DFT results

* low-density amorphous structure of InGaZnO₄ at 5.53 grams per cubic centimetre, O atom (bonded to 1 In, 2 Ga and 1 Zn; 3.99 Å from the defect) at interstitial H (charge +1; as a hydroxyl; nearest metals Zn at 2.4 Å, Zn at 2.4 Å, Zn at 2.4 Å, Ga at 2.4 Å and In at 2.7 Å): HSE06 on r2SCAN geometries (remark: such values missed their lab check; a learned potential made the glass) ¹⁷O quadrupolar coupling constant C_Q -2.23 MHz
* CH adsorbed on Ru(0001) already carrying 3.9 CN adsorbates per square nanometre, A = 1.02 nm²: RPBE//rev-vdW-DF2 (remark: the same calculation in rev-vdW-DF2 missed its lab check on clean surfaces) formation energy (reference species: CH₄(g), H₂(g)) 1.21 eV, weakening of adsorption relative to the clean surface (positive if weaker) 0.34 eV
* α-quartz SiO2 (P3221), vacancy of O, net spin 1 μB at charge +1 and 0 μB at charge 0, in a metastable form at charge 0: r2SCAN (remark: one charge is never the lowest (negative U); from an extrapolated curve; such barriers missed their lab check, and real ones can be far lower) classical electron-capture energy barrier from the crossing of the configuration-coordinate curves, initial charge +1 0.26 eV
* Ga-doped rutile TiO₂ with 1 Ga replacing Ti and 1 interstitial H per 8 formula units, most stable of the configurations tested, unstressed, P1 space group: r2SCAN+rVV10 (remark: not checked against measurements) calculated band gap Eg 2.53 eV
* rutile TiO₂ supercell (8 formula units) containing 1 oxygen vacancy and 2 Y substituting for Ti, most stable configuration found, pseudomorphic (110) film on IrO₂, Cm symmetry, parent rutile axes a ≤ b, monodomain, 0 K, fixed strain: PBEsol (remark: the same calculation in r2SCAN+rVV10 missed its lab check; the rutile cell is partly reconstructed; functionals disagree on how polar it is; for one orientation of the dopants; the cell is polar, so this may be a frozen ferroelectric's response; undoped rutile TiO2 comes out much too soft) ΔD/(ε0 ΔE) normal to the film between E = ±1 MV/cm 16.1, polarisation response to a 1 MV/cm field normal to the film, in the less polarisable sense 1.33 μC/cm2, electrostatic energy density stored at 1 MV/cm in the dielectrically stiffer direction along the film normal 0.66 J/cm³
* gas-phase dissociative electron attachment e⁻ + SiI(OMe)3 → SiI(OMe)2 + OCH3⁻: B2GP-PLYP-D3(BJ)//ωB97X-D3(BJ) (remark: not checked against measurements) thermochemical threshold at 0 K 3.59 eV
* (100) facet of LiF, reaction Li* + CO(g) → Li(CO)* at a top Li atom (originally bonded to 5 F), cell area 1.18 nm²: RPBE//r2SCAN+rVV10 (remark: not checked against measurements) energy change on ligand uptake 0.07 eV
* gas-phase reaction SnH2(NH3) → SnH2 + NH3: r2SCAN-D4//PBE0-D3(BJ) (remark: not checked against measurements) ΔH_diss(298 K) of the bond 90.6 kJ mol⁻¹